DFT results

| crystal | symmetry | case | method | remark | result |
|---|---|---|---|---|---|
| BaPdAs | P-6m2 | - | DFT-LDA | doubtful: the average over energy may be far from the value at the Fermi level itself, and can even change the other way | N(E) within ~0.2 eV of EF 0.660 states/eV per atom |
| Pd3Se4 | Fd-3m, No. 227 | in the Mn3Se4 lattice | DFT (r2SCAN) | - | N(E) within ~0.4 eV of EF 0.520 states/eV per atom; GH 17.23 GPa; Hill-averaged Young's modulus 47.93 GPa; C11 93.25 GPa; C12 62.77 GPa; C44 18.71 GPa |
| double perovskite Ba2YSbO6 | Fm-3m | +2.25% shear strain between [110] and [001] | DFT (r2SCAN) | - | calculated band gap 4.66 eV |
| SeTe2 | P6_3mc, No. 186 | uniaxial strain ε = +3% along [0001] | MACE-MPA-0+D3(BJ) (machine-learned potential) | doubtful: it relaxed to a cell whose proportions differ from the given one's by over 8% | atomic volume 29.0 Å3/atom |